Calculated properties

ZrTaTi<sub>2</sub>Si<sub>4</sub> in Pmmm by GGA-PBE -> E<sub>form</sub> -0.45 eV/atom
V2WCN2 in Pm, no. 6 by SCAN (remark: doubtful: it includes the strain energy of another functional's geometry) -> E<sub>form</sub> -0.65 eV/atom
V<sub>4</sub>ZrN<sub>5</sub> in R-3m by GGA-PBE (remark: doubtful: it includes the strain energy of another functional's geometry) -> E<sub>form</sub> -1.28 eV/atom
Gd<sub>12</sub>Fe<sub>6</sub>Sn in Im-3 by PBE+U -> E<sub>form</sub> -0.08 eV/atom
Hf<sub>2</sub>CN in R-3m by SCAN (remark: doubtful: it includes the strain energy of another functional's geometry) -> E<sub>form</sub> -1.61 eV/atom
Bi4Sb2Te5Se in P3m1 by PBE+D3(BJ) -> E<sub>form</sub> -0.20 eV/atom
AgBO<sub>2</sub> in P2<sub>1</sub>/c by BLYP (remark: doubtful: it includes the strain energy of another functional's geometry) -> E<sub>form</sub> -1.52 eV/atom
ScH<sub>2</sub>F in P4/mmm by PET-MAD-S 1.6 (machine-learned potential) -> E<sub>form</sub> -1.53 eV/atom
IrNi<sub>3</sub>SiGe<sub>3</sub> in Pm by GGA-PBEsol -> E<sub>form</sub> -0.43 eV/atom
CaOsO<sub>2</sub>Se in P4/mmm by GGA-PBE -> E<sub>form</sub> -1.11 eV/atom
B<sub>5</sub>P<sub>3</sub>Sb<sub>2</sub> in R3m by LDA (remark: doubtful: it includes the strain energy of another functional's geometry) -> E<sub>form</sub> 0.04 eV/atom
Sr2ZrTiO6 in P4/mmm by GGA-PBEsol -> E<sub>form</sub> -3.29 eV/atom
TaSiC2 in R3m by revTPSS (remark: doubtful: it includes the strain energy of another functional's geometry) -> E<sub>form</sub> 0.04 eV/atom
Mn2PdAu in Fm-3m by rVV10 (remark: not the ground state) -> E<sub>form</sub> -0.03 eV/atom
YVSe4 in P-6m2 by optB88-vdW (remark: doubtful: it includes the strain energy of another functional's geometry) -> E<sub>form</sub> -0.89 eV/atom
Cd3Bi2S2Cl8 in C2/m by LDA -> E<sub>form</sub> -1.19 eV/atom
LiTiAg2 in Fm-3m by SCAN (remark: doubtful: it includes the strain energy of another functional's geometry) -> E<sub>form</sub> 0.01 eV/atom
AlCu in Pm-3m by GGA-PBEsol -> E<sub>form</sub> -0.16 eV/atom; vs experiment: AlCu (η2, C2/m): formation enthalpy -39.9 kJ/mol
BaHfCCl in R3m by revTPSS (remark: doubtful: it includes the strain energy of another functional's geometry) -> E<sub>form</sub> -0.89 eV/atom
Pb<sub>2</sub>TiSnO<sub>6</sub> in P4/mmm by GGA-PBEsol -> E<sub>form</sub> -1.88 eV/atom
MoNbRe<sub>2</sub> in C2/m by r²SCAN -> E<sub>form</sub> -0.09 eV/atom
Cu<sub>6</sub>PbSb in P4/mmm by GGA-PBEsol (remark: doubtful: it includes the strain energy of another functional's geometry) -> E<sub>form</sub> 0.17 eV/atom
scheelite-type PbWO4 in I41/a by GGA-PBEsol -> E<sub>form</sub> -1.94 eV/atom; vs experiment: formation enthalpy -1121.3 kJ/mol (tetragonal, 298 K)
CuNiF4 in Cmmm by GGA-PBE (remark: doubtful) -> E<sub>form</sub> -1.57 eV/atom